Simulation summary

Within DFT-r2SCAN, AgIrS₂ [R3̄m] is found to have an energy of formation of -0.40 eV per atom.
Ti3NbC4 [Cmmm] (no spin) was studied in DFT-r2SCAN, where its energy of formation equals -0.92 eV per atom.
Li₂HfSe₂S [Immm] was studied in r2SCAN+rVV10, where its energy of formation equals -1.57 eV per atom.
Within DFT-r2SCAN, Sc8CS4 [R-3m] is found to have an energy of formation of -1.45 eV per atom.
Nb₂Co₃Si Laves phase was studied in DFT-r2SCAN, where its energy of formation equals -0.35 eV per atom.
orthorhombic lanthanum gallate was studied in HSEsol, where its energy of formation equals -2.91 eV per atom.
Within DFT-r2SCAN, HgSnS₃ [P2₁/m] is found to have an energy of formation of -0.35 eV per atom.
Within DFT-r2SCAN, Zr₄NbC₄ [I4/m] is found to have an energy of formation of -0.85 eV per atom.
Ca₂Pt₂Sb [Immm] was studied in DFT-r2SCAN, where its energy of formation equals -1.08 eV per atom.
Ti₃O₄ [I4/mmm] was studied in DFT-r2SCAN, where its energy of formation equals -3.02 eV per atom.
Sr₁₇Cu₁₈ZnP₁₈ [C2] was studied in DFT-HSE06, where its energy of formation equals -0.87 eV per atom.
Zr2PS2 [R-3m] was studied in r2SCAN+rVV10, where its energy of formation equals -1.68 eV per atom.
Within DFT-PBEsol, GaGeO₃ [P3̄1m] is found to have an energy of formation of -1.71 eV per atom.
Within r2SCAN+D4, Ga₂SeS [P3̄m1] is found to have an energy of formation of -0.72 eV per atom.
Mg6ZrS8 [Fm-3m] was studied in DFT-r2SCAN, where its energy of formation equals -1.69 eV per atom.
ZnAl₂GeN₄ [Pmn2₁] was studied in r2SCAN+rVV10, where its energy of formation equals -1.04 eV per atom.
Within r2SCANh, Ag16Ga15SbTe8S24 [P1] is found to have an energy of formation of -0.54 eV per atom.
Within DFT-r2SCAN, KCuO [I4/mmm] is found to have an energy of formation of -1.09 eV per atom.
Rh3TlPbSe2 [R-3m] was studied in r2SCAN+rVV10, where its energy of formation equals -0.38 eV per atom.
ErNiAl2 [Cmcm] was studied in DFT-r2SCAN, where its energy of formation equals -0.69 eV per atom.
SrMg₈Ag₄ [I4/mmm] was studied in DFT-r2SCAN, where its energy of formation equals -0.16 eV per atom.
Hg₂Mo₂O₇ [P1̄] was studied in DFT-HSE06, where its energy of formation equals -1.48 eV per atom.
HoThCo4 [F-43m] was studied in DFT-r2SCAN, where its energy of formation equals -0.09 eV per atom.
PdAu6 [R-3m] was studied in DFT-r2SCAN, where its energy of formation equals -0.03 eV per atom.